Simulation summary

Q: What does r²SCAN+rVV10 give for K2Mn3SnAs4 in Cm?
A: The density is 4.47 g/cm³, the energy above competing phases is 31 meV/atom and the cohesive energy is 3.32 eV/atom.

Task: estimate the r²SCAN result for SrLa2BeO5 in I4/mcm.
Answer: energy of formation -3.35 eV/atom

Task: estimate the r²SCAN with spin-orbit coupling result for Ca₃YSb₃ in C2, no. 5.
Answer: spin splitting at the conduction edge in r2SCAN 6 meV and valley splitting of the valence edge in r2SCAN 0.000 meV

Task: estimate the r²SCAN result for GdNi2Si2 in I4/mmm.
Answer: largest atomic moment 7.10 μB, magnetisation 0.00 T, size of the spin polarisation at Fermi level 0.0 % and lead of parallel spins over the best other order -4 meV per magnetic atom

Task: estimate the GGA-PBE result for Mn₅Rh₇Te₂ in R-3m, no. 166.
Answer: density 9.80 g/cm³, energy above competing phases 120 meV/atom, cohesive energy 4.75 eV/atom and states at Fermi level 0.75 per eV per atom

Q: What does GGA-PBE give for Ag2Te in Cmcm?
A: The net moment is 0.00 μB/atom.

Task: estimate the HSE result for BaGaSiH in P3m1.
Answer: calculated band gap 0.99 eV

Task: estimate the HSE result for Ag₂PdI₆ in P-31m, no. 162.
Answer: calculated least direct gap 0.75 eV

Q: What does r²SCAN+U give for Na₂VO₃ in Pnma, no. 62?
A: The volume is 12.1 Å³/atom.

Task: estimate the GGA-PBE result for LiMgAlAs₂ in P3m1, no. 156.
Answer: energy of formation -0.57 eV/atom

Task: estimate the r²SCAN+U result for perovskite KVF3 in Pm-3m.
Answer: density 3.45 g/cm³ and energy above competing phases -30 meV/atom

Task: estimate the r²SCAN+rVV10 result for PdVO₃(SO₄) in P2₁, no. 4.
Answer: net moment 0.00 μB/atom

Q: What does HSE give for Ca2PI in R-3m?
A: The calculated band gap is 2.45 eV.

Task: estimate the r²SCAN result for Zr₅V₂H₁₃ in I-4m2, no. 119.
Answer: net moment 0.00 μB/atom

Q: What does r²SCAN+rVV10 give for Rb₂AgSbI₆ in P-3, no. 147?
A: The net moment is 0.00 μB/atom.

Q: What does r²SCAN give for EuIr₂Ge₂ in I4/mmm, no. 139?
A: The largest atomic moment is 6.76 μB, the magnetisation is 0.88 T, the size of the spin polarisation at Fermi level is 45 % and the lead of parallel spins over the best other order is 3 meV per magnetic atom.

Task: estimate the r²SCAN result for CaMg2F6 in P-31m.
Answer: volume 12.5 Å³/atom

Task: estimate the r²SCAN result for Rb5AgSe3 in P63/mmc.
Answer: energy of formation -1.08 eV/atom

Task: estimate the r²SCAN result for LuCu₄In in F-43m, no. 216.
Answer: density 10.07 g/cm³, cohesive energy 4.03 eV/atom and states at Fermi level 0.086 per eV per atom

Q: What does r²SCAN+U, by a search for non-collinear orders give for MnPd₂F₆ in Aea2, no. 41?
A: The net moment with spins free to turn is 0.00 μB per formula unit.

Q: What does an optimally tuned hybrid with spin-orbit coupling give for SbOF in Pca21?
A: The calculated band gap is 5.33 eV.

Q: What does r²SCAN+rVV10 give for Tl₂HgSe₂ in Ibam, no. 72?
A: The volume is 30.6 Å³/atom.

Task: estimate the HSE result for LiMn2FeO4 in I-4.
Answer: calculated least direct gap 2.64 eV

Task: estimate the r²SCAN+rVV10 result for Rb₂TcOBr₄ in P4/mmm, no. 123.
Answer: net moment 0.00 μB/atom